Calculated properties

DFT (r2SCAN) predicts that Sr substituting for Na in KNa2Au3As2 (R-3m) (1 in 8) (remark: doubtful) has a substitution energy of -0.75 eV.
r2SCAN+rVV10 predicts that Ga substituting for Hg (site 1 of 4) in CdHg4Zn3Te8 (Cm) (1 in 12) (remark: doubtful: it includes the strain energy of another functional's geometry) has a substitution energy of 0.16 eV.
r2SCAN+D3(BJ) gives Zn at the Al position (next to 2 Ag and 10 Al) in Al₇Ag (Fm-3m) (sublattice concentration 1/28) a substitution energy of 0.15 eV.
DFT (r2SCAN) gives Zn at the Mg position (next to 4 Ag and 4 Mg) in AgLaMg₂ (F-43m) (sublattice concentration 1/16) a substitution energy of 0.32 eV.
DFT (PBEsol) predicts that As substituting for O (site 2 of 3) in Ruddlesden–Popper Sr3V2O7 (I4/mmm) (1 in 28) (remark: doubtful) has a substitution energy of 6.23 eV.
DFT (PBEsol) gives Gd substituting for Ti in Ruddlesden-Popper Sr2TiO4 (I4/mmm) (1 in 5) a substitution energy of 3.53 eV.
DFT (r2SCAN) gives P substituting for C (next to 3 Hf and 3 Ti) in TiHf2C2N (P3m1) (1 in 8) a substitution energy of 1.07 eV.
DFT (r2SCAN) gives Te at the Se position in Cu₃AsSe₄ (I-42m) (sublattice concentration 1/16) a substitution energy of 0.38 eV.
PET-MAD-S 1.6 (machine-learned potential) gives Br substituting for As (6-fold site) in WAs2 (C2/m) (1 in 24) a substitution energy of 1.71 eV.
optB88-vdW predicts that Ta at the W position (site 1 of 3) in W₃NbSe₆Te₂ (Pm) (sublattice concentration 1/6) (remark: doubtful: it includes the strain energy of another functional's geometry) has a substitution energy of -0.98 eV.
r2SCAN+rVV10 gives Cl substituting for F (site 1 of 3) in a sheet of In3SeF7 (1 in 21) (remark: doubtful: it includes the strain energy of another functional's geometry) a substitution energy of 1.43 eV.
r2SCAN+D3(BJ)-ATM predicts that S at the O position (site 2 of 2) in 9R-barium ruthenium trioxide (sublattice concentration 1/18) (remark: doubtful: it includes the strain energy of another functional's geometry) has a substitution energy of 2.35 eV.